| formula | functional | minimum Cu–Ta interatomic distance [Å] |
|---|---|---|
| copper replacing one tantalum atom 3.7 Å below the nitrogen-terminated (10-11) face of ε-phase TaN | rev-vdW-DF2 | 2.79 |